First-principles data

| crystal | system | theory | remark | result |
|---|---|---|---|---|
| Si2Cl6 adsorbed on Si-terminated Mo3Si(110) precovered with 7.4 Cl per nm² | 1.35 nm² cell | RPBE//rev-vdW-DF2 | the same calculation in rev-vdW-DF2 missed its lab check on clean surfaces | adsorption energy (negative if bound) 0.33 eV |
| AsH3 adsorbed on hydroxylated bixbyite In2O3(111), with 3.4 bridging OH per nm² | coverage 0.56 per nm², intact | r2SCAN+rVV10 | not checked against measurements | adsorption energy (negative if bound) -0.55 eV |
| dicobalt hexacarbonyl tert-butylacetylene adsorbed on Ir(111), with a quarter layer of O in fcc hollows (2×2) | coverage 0.98 per nm², intact | rev-vdW-DF2 | not checked against measurements; at best metastable, as a reacted form is lower in r2SCAN+rVV10 | adsorption energy (negative if bound) -1.34 eV |
| Al(N(CH₃)₂)2(acac) on Al/Ru-terminated RuAl(110) | acac: acetylacetonate | rev-vdW-DF2 | this method missed its lab check | adsorption energy (negative if bound) -2.96 eV; formation energy (against Al(s), CH4(g), H2O(g), NH3(g) and H2(g)) 3.84 eV |
| WOCl₄ adsorbed on Si-terminated tetragonal WSi₂(112) precovered with 4.8 CH₃ per nm² | 1.24 nm² cell | optB88-vdW//rev-vdW-DF2 | the same calculation in rev-vdW-DF2 missed its lab check on clean surfaces; includes a transfer of charge that depends on the cell, and is probably overstated | adsorption energy (negative if bound) -0.98 eV |
| SF₆ on a fluorinated bixbyite Y₂O₃(111) slab with 3.1 F in bridging sites per nm² | coverage 0.52 per nm², intact | RPBE-D3//r2SCAN+rVV10 | not checked against measurements | adsorption energy (negative if bound) -0.30 eV |
| SiH4 adsorbed on Si-terminated tetragonal MoSi2(112) precovered with 1.8 C6H6 per nm² | 1.65 nm² cell | RPBE//rev-vdW-DF2 | the same calculation in rev-vdW-DF2 missed its lab check on clean surfaces | adsorption energy (negative if bound) 0.15 eV |
| H₂O adsorbed on the (211) face of rhodium after preadsorption of 1.7 C5H4CH3 groups per nm² | 1.78 nm² cell | RPBE//rev-vdW-DF2 | the same calculation in rev-vdW-DF2 missed its lab check on clean surfaces; the layer rearranges into a lower form than its reference | adsorption energy (negative if bound) -0.06 eV |
| Al(dmap)(CH3)2 adsorbed on Al-terminated θ-CuAl2(001) precovered with 3.3 dmap per nm² | 1.83 nm² cell, dmap: 1-dimethylamino-2-propoxide | r2SCAN+rVV10//rev-vdW-DF2 | the same calculation in rev-vdW-DF2 missed its lab check on clean surfaces | adsorption energy (negative if bound) -0.62 eV |
| TaI₅ on the Al-terminated (110) surface of Al₃Ta precovered with 5.7 I/nm² | 1.4 nm² cell | RPBE//rev-vdW-DF2 | the same calculation in rev-vdW-DF2 missed its lab check on clean surfaces | adsorption energy (negative if bound) 0.41 eV |
| GaEt3 adsorbed on bare MgO(100) | coverage 0.71 per nm², intact | rev-vdW-DF2//r2SCAN+rVV10 | not checked against measurements | adsorption energy (negative if bound) -1.12 eV |
| SiMe3(NHSiMe3) adsorbed on θ-TaN(0001), with a full layer of NH in the places of the next N | coverage 1.12 per nm², intact | r2SCAN+rVV10 | not checked against measurements; an idealized termination | adsorption energy (negative if bound) -0.78 eV |
| SiMe3(OMe) adsorbed on Si(111), with one H on each top Si atom | coverage 0.87 per nm², intact | ωB97M-V//r2SCAN+rVV10 | not checked against measurements | adsorption energy (negative if bound) -0.39 eV |
| N₂H₄ adsorbed on a (101̄5) ruthenium surface already carrying 1.8 acetylacetonate groups per square nanometer | 1.69 nm² cell, acac: acetylacetonate | rev-vdW-DF2 | this method missed its lab check on clean surfaces | adsorption energy (negative if bound) -2.55 eV |
| SiF3N(CH3)2 adsorbed on Si-terminated Mo5Si3(110) | - | rev-vdW-DF2 | this method missed its lab check | adsorption energy (negative if bound) -0.46 eV; formation energy (against CH4(g), NH3(g), SiH4(g), HF(g) and H2(g)) -3.04 eV |
| OH adsorbed on the bare (0001) facet of Re | coverage 0.95 per nm², intact | vdW-DF2 | the same calculation in r2SCAN+rVV10 missed its lab check | adsorption energy (negative if bound) -3.39 eV |
| SiH3Cl adsorbed on Si-terminated NiSi2(111) precovered with 7.8 CO per nm² | 1.15 nm² cell | r2SCAN+rVV10//rev-vdW-DF2 | the same calculation in rev-vdW-DF2 missed its lab check on clean surfaces; the surface itself rearranges; the layer rearranges into a lower form than its reference; an adsorbed state may be short-lived; the layer has a lower arrangement that the search missed; the layer is metastable | adsorption energy (negative if bound) -0.40 eV; change in adsorption energy from the clean surface (positive if weaker) -0.10 eV |
| atomic Cl on PtSi(011), Si termination, axis convention b < a < c, precovered by 10.1 Si per nm² | 1.58 nm² cell | r2SCAN+rVV10//rev-vdW-DF2 | the same calculation in rev-vdW-DF2 missed its lab check on clean surfaces | adsorption energy (negative if bound) -3.76 eV; change in adsorption energy from the clean surface (positive if weaker) 0.25 eV |
| pyridine adsorbed on AlN(10-10), with one NH2 on each top Al and one H on each top N | coverage 1.08 per nm², intact | ωB97M-V//r2SCAN+rVV10 | not checked against measurements | adsorption energy (negative if bound) -0.49 eV |
| Pt(MeCp)Me3 adsorbed on bare In0.5Ga0.5As(110) | coverage 0.69 per nm², intact | r2SCAN+rVV10 | this method missed its lab check; partly dissociated, with a bond stretched by over 18%; the alloy is an ordered stand-in | adsorption energy (negative if bound) -1.04 eV |
| H₂ on IrSi(011) (axes b < a < c), Si termination, precovered with 12.7 F per nm² | 1.57 nm² cell | rev-vdW-DF2 | this method missed its lab check on clean surfaces; the surface itself rearranges; the layer rearranges into a lower form than its reference; an adsorbed state may be short-lived; the layer has a lower arrangement that the search missed; the search may have missed a lower arrangement of the layer; may include a further rebuilding of the surface; the layer is metastable | adsorption energy (negative if bound) -0.05 eV; change in adsorption energy from the clean surface (positive if weaker) 0.01 eV |
| W(CO)6 adsorbed on hydroxylated wurtzite ZnO(0001), with 5.6 bridging OH per nm² | coverage 0.92 per nm², intact | rev-vdW-DF2//r2SCAN+rVV10 | not checked against measurements; the slab has an unscreened polarization field; a bond of the surface opens | adsorption energy (negative if bound) -1.07 eV |
| Si2H6 adsorbed on bare Cu(100) | coverage 0.99 per nm², intact | RPBE | the same calculation in r2SCAN+rVV10 missed its lab check; at best metastable, as a reacted form is lower in r2SCAN+rVV10 | adsorption energy (negative if bound) 0.20 eV |
| OH on the 0.25 ML fcc-O (2×2) precovered Pt(111) surface | coverage 0.94 per nm², intact | vdW-DF2 | not checked against measurements | adsorption energy (negative if bound) -1.98 eV |
| Ni(Me-amd)2 adsorbed on Ni/Si-terminated NiSi(111) precovered with 5.2 Cl per nm² | 1.54 nm² cell, Me-amd: N,N'-dimethylacetamidinate | rev-vdW-DF2 | this method missed its lab check on clean surfaces; the layer rearranges into a higher form than its reference, and a lower one may exist; the search may have missed a lower arrangement of the layer | adsorption energy (negative if bound) -3.91 eV; change in adsorption energy from the clean surface (positive if weaker) 0.97 eV |
| SiH₂Cl₂ adsorbate on CoSi₂(111) (Si termination) precovered with acetylacetonate at 3.4 nm⁻² | 1.49 nm² cell, acac: acetylacetonate | r2SCAN+rVV10//rev-vdW-DF2 | the same calculation in rev-vdW-DF2 missed its lab check on clean surfaces; the surface itself rearranges; the layer rearranges into a lower form than its reference; an adsorbed state may be short-lived; the layer has a lower arrangement that the search missed | adsorption energy (negative if bound) -0.24 eV |
| atomic N adsorbed on hydroxylated tetragonal SrTiO3(001), SrO-ended, with 3.3 OH that bridge two Sr and 3.3 lattice OH per nm² | coverage 0.83 per nm² | RPBE-D3//r2SCAN+rVV10 | not checked against measurements; the real surface's reconstruction is left out; the surface is metastable, as it has a lower form; a bond of the surface opens | adsorption energy (negative if bound) -1.97 eV; adsorption energy (against half a free N2 molecule) 3.09 eV |
| Zr(NEtMe)4 adsorbed on bare hexagonal La2O3(0001) | coverage 0.83 per nm², intact | r2SCAN+rVV10 | not checked against measurements | adsorption energy (negative if bound) -2.73 eV |
| CF₄ adsorbed on a bare GaAs(110) slab | coverage 0.74 per nm², intact | r2SCAN+rVV10 | this method missed its lab check | adsorption energy (negative if bound) -0.23 eV |
| CH₃F precursor or reactant on an unpassivated monoclinic ZrO₂(1̄11) surface | coverage 0.75 per nm², intact | HSE06-D3//r2SCAN+rVV10 | not checked against measurements | adsorption energy (negative if bound) -0.67 eV |
| pyridine adsorbed on GaN(10-10), with one F on each top Ga and one H on each top N | coverage 1.01 per nm², intact | HSE06-D3//r2SCAN+rVV10 | not checked against measurements | adsorption energy (negative if bound) -0.80 eV |
| Mo((CH3)3CN)2(N(CH3)2)2 adsorbed on Mo(110) precovered with 9.1 CO per nm² | 1.75 nm² cell | optB88-vdW//rev-vdW-DF2 | the same calculation in rev-vdW-DF2 missed its lab check on clean surfaces | adsorption energy (negative if bound) -1.43 eV |